- Ti(CH₃)Cl₂(ads) + AlH₃Cl(ads) → TiH(CH₃)Cl₂(ads) + AlH₂Cl(ads) on Al-terminated γ-TiAl(110): RPBE//rev-vdW-DF2 (remark: may include the slab's own magnetism; a bond is so stretched that an adsorbate may be little more than its pieces; no saddle, as the path falls straight to the products) energy barrier of the proposed pathway from the isolated adsorbed reactants 0.25 eV
- reaction of adsorbed Al(CH₃CH(CH₂)CH₃)3 with adsorbed RhF₆ to give adsorbed Al(CH₃CH(CH₂)CH₃)3F and RhF₅ on the Al/Rh-terminated (110) surface of RhAl: optB88-vdW//rev-vdW-DF2 (remark: the same calculation in rev-vdW-DF2 missed its lab check; no saddle, as the path falls straight to the products; further bonds break past the saddle; the top lies below the separated reactants or products) energy barrier of the proposed pathway from the isolated adsorbed reactants -2.21 eV
- elementary step MoO₂I₂* + H* → MoO₂I* + HI* on Mo(110): optB88-vdW//rev-vdW-DF2 (remark: the same calculation in rev-vdW-DF2 missed its lab check; no saddle, and the path may rise further) energy barrier of the proposed pathway from the isolated adsorbed reactants 2.26 eV
- reaction HCl* + O* → OH* + Cl* on Al-terminated Al₃Ta(110): RPBE//rev-vdW-DF2 (remark: no saddle, as the path falls straight to the products; the top lies below the separated reactants or products) energy barrier of the proposed pathway from the isolated adsorbed reactants -0.08 eV
- reaction HI* + F* → HF* + I* on Rh(111): optB88-vdW//rev-vdW-DF2 (remark: the same calculation in rev-vdW-DF2 missed its lab check; no saddle, as the path falls straight to the products; the top lies below the separated reactants or products) energy barrier of the proposed pathway from the isolated adsorbed reactants -0.06 eV
- reaction TaI* + H* → Ta* + HI* on N-terminated ε-TaN(10-11): optB88-vdW//rev-vdW-DF2 (remark: the same calculation in rev-vdW-DF2 missed its lab check; no saddle, and the path may rise further) energy barrier of the proposed pathway from the isolated adsorbed reactants 3.49 eV
- surface reaction NH₂* + O* ⟶ NH* + OH* on the Ni/Si-terminated NiSi(111) slab: optB88-vdW//rev-vdW-DF2 (remark: the same calculation in rev-vdW-DF2 missed its lab check; no saddle was found on the path) energy barrier of the proposed pathway from the isolated adsorbed reactants 0.65 eV
- reaction CuI* + H* → Cu* + HI* on Cu(111): RPBE//rev-vdW-DF2 (remark: probably too high; no saddle, and the path may rise further) energy barrier of the proposed pathway from the isolated adsorbed reactants 1.49 eV
- the reaction Ru(EtCp)(dmpd)* + O* → Ru(cyclo[C(CHCH3)CHCHCHCH])(dmpd)* + OH* on Ru(0001) precovered with 5.0 O per nm², 1.59 nm² cell, dmpd: 2,4-dimethylpentadienyl: r2SCAN+rVV10//rev-vdW-DF2 (remark: the same calculation in rev-vdW-DF2 missed its lab check on clean surfaces' barriers; no saddle, and the path may rise further) energy barrier of the proposed pathway from the isolated adsorbed reactants 1.42 eV
- AlF(ad) + H(ad) → Al(ad) + HF(ad) on Al/Ni-terminated NiAl(110): r2SCAN+rVV10//rev-vdW-DF2 (remark: the same calculation in rev-vdW-DF2 missed its lab check; no saddle was found on the path; the top lies below the separated reactants or products) energy barrier of the proposed pathway from the isolated adsorbed reactants 2.68 eV
- surface reaction ScCl₃* + H* ⟶ ScCl₂* + HCl* on the Al/Sc-terminated Al₃Sc(111) slab: rev-vdW-DF2 (remark: this method missed its lab check; no saddle, and the path may rise further) energy barrier of the proposed pathway from the isolated adsorbed reactants 2.46 eV
- reaction CoCl* + H* → Co* + HCl* on Co(0001): rev-vdW-DF2 (remark: this method missed its lab check; probably too high; no saddle, and the path may rise further) energy barrier of the proposed pathway from the isolated adsorbed reactants 1.92 eV
- reaction TiI* + H* → Ti* + HI* on Si-terminated TiSi(210) (axes b < c < a): RPBE//rev-vdW-DF2 (remark: probably too high; no saddle, and the path may rise further) energy barrier of the proposed pathway from the isolated adsorbed reactants 2.23 eV
- the reaction MoNCl2* + H* → MoNCl* + HCl* on Mo/N-terminated β-Mo2N(001): optB88-vdW//rev-vdW-DF2 (remark: the same calculation in rev-vdW-DF2 missed its lab check; probably too high; no saddle, and the path may rise further) energy barrier of the proposed pathway from the isolated adsorbed reactants 2.41 eV